First-principles data

Q: What does AK13 give for the point defect P_O (next to 1 Cu and 2 W) in CuGaW₂O₈ [C2/c] (sublattice concentration 1/32)?
A: The total spin magnetic moment of the cell is 0.998 μ_B and the largest single-site spin moment (m_max) is 0.308 μ_B.

Task: estimate the SevenNet-l3i5 (machine-learned potential) result for the point defect In_Au in A15 Nb₃Au (sublattice concentration 1/8).
Answer: substitutional energy 0.16 eV

Task: estimate the r2SCAN result for the point defect Li_Ge (site 2 of 4) in Sn₃Ge₄S₃Se₄ [Cm] (sublattice concentration 1/12).
Answer: substitutional energy -2.04 eV

Task: estimate the vdW-DF-C09 result for the (001) face of PbAl₂TiO₆ [C2/c] (t_film = 8.3 Å).
Answer: ionization potential (IP) 5.87 eV